Computed values

| crystal | case | theory | remark | log10 of the stability constant at 25 °C |
|---|---|---|---|---|
| reaction of [Ir(H₂O)₆]³⁺ with C₃H₄N₂ in water to yield [Ir(C₃H₄N₂)(H₂O)₅]³⁺ and H₂O | ligand, in any protonation state: imidazole | PBE0-D3(BJ)/SMD//B3LYP-D4 with 12 explicit outer waters | the same calculation in ωB97M-V/SMD missed its lab check; the method's mean absolute error on like measurements is 3.3 log units; a structure keeps a stray imaginary mode | 12.7 |